Calculated properties

gaseous [GaEtCl2]2
functional: PBE0-D3(BJ)
distance from the central Ga to the ligand C atom: 1.943 Å
shortest Ga-Cl distance, centre to ligand: 2.138 Å
longest Ga–Cl coordination distance at the Ga center: 2.354 Å
intrinsic atomic orbital charge on the central Ga: 0.76 e
atoms-in-molecules (AIM) charge of the central Ga atom: 1.49 e
r(M···M) between the two central atoms: 3.319 Å

gaseous [GaMe2(OEt)]2
functional: PBE0-D3(BJ)
distance from the central Ga to the ligand C atom: 1.956 Å
distance from the central Ga to the ligand O atom: 1.961 Å
intrinsic atomic orbital charge on the central Ga: 0.97 e
atoms-in-molecules (AIM) charge of the central Ga atom: 1.54 e
r(M···M) between the two central atoms: 2.972 Å

gaseous GaMe(O2CH)⁻, singlet, anion of: (formato)(methyl)gallium
functional: ωB97X-D3(BJ)
central atom–ligand distance d(Ga–C): 2.076 Å
central atom–ligand distance d(Ga–O): 2.363 Å
θ(C–Ga–O): 90 deg
∠O–Ga–O: 56 deg

gaseous GaMe2(NCO)
functional: PBE0-D3(BJ)
distance from the central Ga to the ligand C atom: 1.938 Å
distance from the central Ga to the ligand N atom: 1.858 Å
intrinsic atomic orbital charge on the central Ga: 1.03 e
atoms-in-molecules (AIM) charge of the central Ga atom: 1.46 e

gaseous GaEtCl⁻, singlet, anion of: chloro(ethyl)gallium
functional: ωB97X-D3(BJ)
central atom–ligand distance d(Ga–C): 2.077 Å
R_Ga–Cl: 2.399 Å
θ(C–Ga–Cl): 93 deg

gaseous [GaMe2Cl]2
functional: PBE0-D3(BJ)
distance from the central Ga to the ligand C atom: 1.942 Å
distance from the central Ga to the ligand Cl atom: 2.388 Å
intrinsic atomic orbital charge on the central Ga: 0.83 e
atoms-in-molecules (AIM) charge of the central Ga atom: 1.41 e
r(M···M) between the two central atoms: 3.366 Å

gaseous GaEt3(SMe2)
functional: PBE0-D3(BJ)
distance from the central Ga to the ligand C atom: 1.990 Å
distance from the central Ga to the ligand S atom: 2.595 Å
intrinsic atomic orbital charge on the central Ga: 0.69 e
atoms-in-molecules (AIM) charge of the central Ga atom: 1.28 e

gaseous [GaMe2(OH)]2
functional: PBE0-D3(BJ)
distance from the central Ga to the ligand C atom: 1.954 Å
distance from the central Ga to the ligand O atom: 1.972 Å
intrinsic atomic orbital charge on the central Ga: 1.01 e
atoms-in-molecules (AIM) charge of the central Ga atom: 1.55 e
r(M···M) between the two central atoms: 2.961 Å

gaseous GaMe2(OtBu), name: (tert-butoxo)dimethylgallium
functional: ωB97X-D3(BJ)
central atom–ligand distance d(Ga–C): 1.957 Å
R_Ga–O: 1.795 Å
∠C–Ga–C: 126 deg
smallest ∠(C–Ga–O): 111 deg
largest ∠C–Ga–O: 122 deg

gaseous GaEt2Cl, name: chlorodiethylgallium
functional: ωB97X-D3(BJ)
central atom–ligand distance d(Ga–C): 1.960 Å
R_Ga–Cl: 2.171 Å
∠C–Ga–C: 131 deg
θ(C–Ga–Cl): 114 deg

gaseous GaMe2(NEt2)⁺, doublet, cation of: (diethylamido)dimethylgallium
functional: ωB97X-D3(BJ)
central atom–ligand distance d(Ga–C): 1.934 Å
R_Ga–N: 2.020 Å
∠C–Ga–C: 143 deg
smallest ∠(C–Ga–N): 107 deg
largest ∠C–Ga–N: 110 deg

gaseous Ga(CH2SiMe3)Cl2⁻, doublet, anion of: dichloro(trimethylsilylmethyl)gallium
functional: ωB97X-D3(BJ)
central atom–ligand distance d(Ga–C): 2.016 Å
length of the shortest bond between central Ga and ligand Cl: 2.284 Å
largest Ga–Cl separation between centre and ligand: 2.289 Å
smallest ∠(C–Ga–Cl): 106 deg
largest ∠C–Ga–Cl: 110 deg
∠Cl–Ga–Cl: 105 deg

gaseous GaEtCl2⁻, doublet, anion of: dichloro(ethyl)gallium
functional: ωB97X-D3(BJ)
central atom–ligand distance d(Ga–C): 2.021 Å
central atom–ligand distance d(Ga–Cl): 2.290 Å
θ(C–Ga–Cl): 106 deg
∠Cl–Ga–Cl: 105 deg

gaseous GaMe2(OPh)⁺, doublet, cation of: dimethyl(phenoxo)gallium
functional: ωB97X-D3(BJ)
central atom–ligand distance d(Ga–C): 1.925 Å
R_Ga–O: 1.957 Å
∠C–Ga–C: 148 deg
smallest ∠(C–Ga–O): 104 deg
largest ∠C–Ga–O: 108 deg

gaseous GaMe2(NEtMe), name: (ethylmethylamido)dimethylgallium
functional: ωB97X-D3(BJ)
central atom–ligand distance d(Ga–C): 1.966 Å
R_Ga–N: 1.831 Å
∠C–Ga–C: 127 deg
smallest ∠(C–Ga–N): 116 deg
largest ∠C–Ga–N: 117 deg

gaseous GaMe2F⁻, doublet, anion of: fluorodimethylgallium
functional: ωB97X-D3(BJ)
central atom–ligand distance d(Ga–C): 2.030 Å
R_Ga–F: 1.863 Å
∠C–Ga–C: 114 deg
θ(C–Ga–F): 105 deg

gaseous GaMe(NMe2)2⁺, doublet, cation of: bis(dimethylamido)(methyl)gallium
functional: ωB97X-D3(BJ)
central atom–ligand distance d(Ga–C): 1.928 Å
length of the shortest bond between central Ga and ligand N: 1.782 Å
largest Ga–N separation between centre and ligand: 2.013 Å
smallest ∠(C–Ga–N): 112 deg
largest ∠C–Ga–N: 140 deg
∠N–Ga–N: 108 deg

transition structure for gas-phase silyl-group transfer between Ga(CH<sub>3</sub>)<sub>3</sub> and SiH<sub>4</sub> to form Ga(SiH<sub>3</sub>)(CH<sub>3</sub>)<sub>2</sub> and CH<sub>4</sub>, singlet pathway
functional: ωB97X-D3(BJ)
length of the Ga-C bond being cleaved: 2.18 Å
Mayer bond order for the Ga-C bond being cleaved: 0.60
length of the H-Si bond being cleaved: 1.88 Å
Mayer bond order for the H-Si bond being cleaved: 0.37
Ga-Si distance (forming bond): 2.61 Å
MBO of the forming Ga–Si bond: 0.45